Computed values

Crystal	Symmetry	Case	Functional	Remark	Energy of formation [eV]
CaAlB3O7	Cmme	neutral V_{O} (site 2 of 3), 48-atom cell, from the pure elements	LDA	doubtful: it includes the strain energy of another functional's geometry	7.06
In5AlP4Sb2	Pmm2	neutral Al_{Sb}, 24-atom cell, from the pure elements	PET-OMat-S (machine-learned potential)	-	1.64
Sn2BiSbSe5	Cm	neutral Sn-on-Bi antisite, 36-atom cell, from the pure elements	BEEF-vdW	doubtful: it includes the strain energy of another functional's geometry	-0.17
SrCa2Pt8Pd	C2/m	neutral V_{Pt} (7-fold site), 36-atom cell, from the pure elements	HSE06	doubtful: it includes the strain energy of another functional's geometry	2.06
Cd6SSe5	Cmmm	neutral Cd vacancy (site 2 of 4), 24-atom cell, from the pure elements	r2SCAN	-	2.78
ordered PtSSe0.5Te0.5	P2/m	neutral S_{Te}, 24-atom cell, from the pure elements	PET-OMat-S (machine-learned potential)	doubtful: it includes the strain energy of another functional's geometry	-0.16
Sc2CoGa	Fm-3m	neutral Co vacancy, 32-atom cell, from the pure elements	HSE06	not the ground state; doubtful: it includes the strain energy of another functional's geometry	1.56
MgZn2S3	P63mc	neutral Zn vacancy (site 2 of 2), 36-atom cell, from the pure elements	PBEsol	doubtful	4.42